We ran r²SCAN on the (1 0 1) surface plane of CuAu-type NbIr (top layer NbIr, then NbIr) and found that its work function is 4.2 eV.

When Ti on Nb's site in Li8Nb2O9 (P-1) (site 2i at 0.14 0.12 0.86) is calculated with r2SCAN with HSE06 band edges (remark: further charges may be stable), the transition level above valence band (+1/-1) is 1.11 eV and the transition level below conduction band (+1/-1) is 3.83 eV.